compound & symmetry & system & functional & remark & result \\
\hline
Zr$_{3}$TiC$_{2}$Sn$_{2}$ & P3m1 & neutral zirconium vacancy defect (site 2 of 3), 32-atom simulation cell & DFT-LDA & - & density of states within about 0.4 eV of the Fermi level 0.372 states/eV per atom \\
Y3Rh9Sn3Si2 & P-62m & Lu substituting for Y, 1 in 6 & r²SCAN+SOC & - & density of states within about 0.4 eV of the Fermi level 0.272 states/eV per atom \\
intermetallic Sr$_{3}$Ag$_{8}$In$_{3}$ & C2/m & neutral indium vacancy defect (next to 6 Ag and 2 In), 28-atom simulation cell & DFT-LDA & - & density of states within about 0.4 eV of the Fermi level 0.432 states/eV per atom \\
HfZrSe$_{3}$Te & P$\bar{3}$m1 & - & r²SCAN+D3(BJ)-ATM & - & density of states within about 0.4 eV of the Fermi level 0.184 states/eV per atom \\
intermetallic Zr$_{3}$RhCu$_{2}$Al$_{3}$ & P$\bar{6}$2m & gallium substituting for aluminum, doped with 11.1% gallium & HSE & - & density of states within about 0.4 eV of the Fermi level 0.563 states/eV per atom \\
intermetallic SrAgIn$_{2}$ & Cmcm & neutral silver vacancy defect, 32-atom simulation cell & HSE03 & - & density of states within about 0.4 eV of the Fermi level 0.364 states/eV per atom \\
fluorite-type platinum dialuminide & - & iridium substituting for platinum, 1 in every 8 substituted & GGA-PBEsol & - & density of states within about 0.4 eV of the Fermi level 0.403 states/eV per atom \\
Ag11CuSn3Sb & Pmm2 & neutral Ag vacancy (site 6 of 6), 32-atom cell & BEEF-vdW & - & density of states within about 0.4 eV of the Fermi level 0.285 states/eV per atom \\
hafnium niobium titanium carbide Hf$_{3}$Nb$_{3}$TiC$_{7}$ & Cm & - & rev-vdW-DF2 & - & density of states within about 0.4 eV of the Fermi level 0.259 states/eV per atom \\
copper germanium selenide (Cu$_{2}$GeSe$_{3}$) & P31m & neutral selenium vacancy defect (next to 2 Cu and 2 Ge), 36-atom simulation cell & GGA-PBEsol & - & density of states within about 0.4 eV of the Fermi level 0.366 states/eV per atom \\
intermetallic YRhAl$_{5}$ & P4/mmm & neutral interstitial helium atom, 56-atom simulation cell & HSE & doubtful & density of states within about 0.4 eV of the Fermi level 0.198 states/eV per atom \\
Ba2Au2Al6Si3 & I4mm & neutral Si vacancy (site 2 of 3), 26-atom cell & r²SCAN+SOC & - & density of states within about 0.4 eV of the Fermi level 0.261 states/eV per atom \\
intermetallic Ca$_{3}$Ag$_{8}$Ga & Cm & neutral calcium vacancy defect (next to 12 Ag, 3 Ca and 1 Ga), 36-atom simulation cell & HSE & - & density of states within about 0.4 eV of the Fermi level 0.350 states/eV per atom \\
Y4ZnGa3 & Pmm2 & - & HSE12 & - & density of states within about 0.4 eV of the Fermi level 0.530 states/eV per atom \\
intermetallic TiNi$_{3}$ & P6$_{3}$/mmc & - & GGA-PBEsol & - & density of states within about 0.4 eV of the Fermi level 0.416 states/eV per atom; energy of mixing from Ti and Ni in the P63/mmc structure -519.7 meV/atom \\
cobalt nitride Co$_{8}$N & Fm$\bar{3}$m & carbon substituting for nitrogen, 1 in every 4 substituted & r²SCAN & - & density of states within about 0.4 eV of the Fermi level 0.852 states/eV per atom; spin polarisation near the Fermi level -65.97 %; net spin moment of the cell 54.31 μB; largest spin moment on one atom 2.111 μB \\